| Compound | Symmetry | Theory | Shear modulus [GPa] | Young's modulus [GPa] |
|---|---|---|---|---|
| TlMgF3 | Pm-3m | DFT-r2SCAN | 42 | 108 |